Simulation summary

## reaction Ti(N(CH3)2)4(g) + 3 Al(C2H5)3(g) → Al3Ti(s) + 4 CH3NCH2(g) + 9 C2H4(g) + 13/2 H2(g)
RPBE//rev-vdW-DF2 results
remark: this method missed its lab check, putting depositions too far uphill
reaction energy (electronic): 10.93 eV
reaction free energy at 200 °C with each gas at 1 bar: -0.68 eV
reaction free energy at 300 °C with each gas at 1 bar: -2.70 eV
reaction free energy at 400 °C with each gas at 1 bar: -4.71 eV

## reaction Mo((CH3)3CN)2Cl2(g) + 2/3 BH3(g) → Mo(s) + 2 CH3C(CH2)CH3(g) + 2/3 BCl3(g) + 2 H2(g) + N2(g)
optB88-vdW//rev-vdW-DF2 results
remark: this method missed its lab check, putting depositions too far uphill
reaction energy (electronic): 1.49 eV
reaction free energy at 200 °C with each gas at 1 bar: -1.69 eV
reaction free energy at 300 °C with each gas at 1 bar: -2.25 eV
reaction free energy at 400 °C with each gas at 1 bar: -2.81 eV

## the reaction IrCp(CO)2(g) + 1/2 CH3CH(CH3)OH(g) → Ir(s) + CpH(g) + 1/2 CH3C(CH2)OH(g) + 2 CO(g)
optB88-vdW//rev-vdW-DF2 results
remark: this method missed its lab check, putting depositions too far uphill
reaction energy (electronic): 1.71 eV
reaction free energy at 200 °C with each gas at 1 bar: 0.15 eV
reaction free energy at 300 °C with each gas at 1 bar: -0.14 eV
reaction free energy at 400 °C with each gas at 1 bar: -0.43 eV

## the reaction 6 Al(CH3CH(CH2)CH3)3(g) + 1/2 [ScI3]2(g) → Al3Sc(s) + 3 Al(CH3CH(CH2)CH3)2I(g) + 12 CH3C(CH2)CH3(g) + 6 H2(g)
optB88-vdW//rev-vdW-DF2 results
remark: this method missed its lab check, putting depositions too far uphill
reaction energy (electronic): 8.64 eV
reaction free energy at 200 °C with each gas at 1 bar: -3.34 eV
reaction free energy at 300 °C with each gas at 1 bar: -5.47 eV
reaction free energy at 400 °C with each gas at 1 bar: -7.61 eV

## the reaction Rh(acac)3(g) + AlI3(g) + 12 H2(g) → RhAl(s) + 15/2 C2H4(g) + 6 H2O(g) + 3 HI(g), acac: acetylacetonate
optB88-vdW//rev-vdW-DF2 results
remark: this method missed its lab check, putting depositions too far uphill
reaction energy (electronic): 2.04 eV
reaction free energy at 200 °C with each gas at 1 bar: -0.17 eV
reaction free energy at 300 °C with each gas at 1 bar: -0.87 eV
reaction free energy at 400 °C with each gas at 1 bar: -1.52 eV

## reaction 2 NiSi(s) + NiCl2(g) → 3/2 Ni2Si(s) + 1/2 SiCl4(g)
rev-vdW-DF2 results
remark: this method missed its lab check, putting depositions too far uphill
reaction energy (electronic): -3.32 eV
reaction free energy at 200 °C with each gas at 1 bar: -2.82 eV
reaction free energy at 300 °C with each gas at 1 bar: -2.72 eV
reaction free energy at 400 °C with each gas at 1 bar: -2.62 eV

## reaction 2 CoCp2(g) + 9 AlH3(N(CH3)3)(g) → Co2Al9(s) + 9 N(CH3)3(g) + 10 C2H4(g) + 7/2 H2(g)
RPBE//rev-vdW-DF2 results
remark: this method missed its lab check, putting depositions too far uphill
reaction energy (electronic): -8.16 eV
reaction free energy at 200 °C with each gas at 1 bar: -14.92 eV
reaction free energy at 300 °C with each gas at 1 bar: -16.50 eV
reaction free energy at 400 °C with each gas at 1 bar: -18.07 eV

## reaction Ru(acac)2(CO)2(g) + 6 HCOOH(g) → Ru(s) + 18 CO(g) + 13 H2(g), acac: acetylacetonate
rev-vdW-DF2 results
remark: this method missed its lab check, putting depositions too far uphill
reaction energy (electronic): 23.31 eV
reaction free energy at 200 °C with each gas at 1 bar: 3.57 eV
reaction free energy at 300 °C with each gas at 1 bar: 0.21 eV
reaction free energy at 400 °C with each gas at 1 bar: -3.15 eV

## reaction Co(Me-amd)2(g) → Co(s) + 2 CH3NCNCH3(g) + C2H4(g) + H2(g), Me-amd: N,N'-dimethylacetamidinate
rev-vdW-DF2 results
remark: this method missed its lab check, putting depositions too far uphill
reaction energy (electronic): 2.35 eV
reaction free energy at 200 °C with each gas at 1 bar: -0.10 eV
reaction free energy at 300 °C with each gas at 1 bar: -0.54 eV
reaction free energy at 400 °C with each gas at 1 bar: -0.98 eV

## reaction TiF4(gas) + 4 SiH2I2(gas) ⟶ TiSi2(solid) + 2 SiF2(gas) + 4 H2(gas) + 4 I2(gas)
RPBE//rev-vdW-DF2 results
remark: this method missed its lab check, putting depositions too far uphill
reaction energy (electronic): 7.55 eV
reaction free energy at 200 °C with each gas at 1 bar: 4.59 eV
reaction free energy at 300 °C with each gas at 1 bar: 4.04 eV
reaction free energy at 400 °C with each gas at 1 bar: 3.48 eV

## reaction MoO2Cl2(g) + 5/2 Si2H6(g) → MoSi2(s) + SiCl2(g) + 2 SiO(g) + 15/2 H2(g)
r2SCAN+rVV10//rev-vdW-DF2 results
remark: this method missed its lab check, putting depositions too far uphill
reaction energy (electronic): 1.76 eV
reaction free energy at 200 °C with each gas at 1 bar: -2.39 eV
reaction free energy at 300 °C with each gas at 1 bar: -3.17 eV
reaction free energy at 400 °C with each gas at 1 bar: -3.96 eV

## RhF6(g) + 3 CH3CH(CH3)OH(g) → Rh(s) + 3 CH3C(CH3)O(g) + 6 HF(g)
r2SCAN+rVV10//rev-vdW-DF2 results
remark: this method missed its lab check, putting depositions too far uphill
reaction energy (electronic): -4.73 eV
reaction free energy at 200 °C with each gas at 1 bar: -8.76 eV
reaction free energy at 300 °C with each gas at 1 bar: -9.52 eV
reaction free energy at 400 °C with each gas at 1 bar: -10.29 eV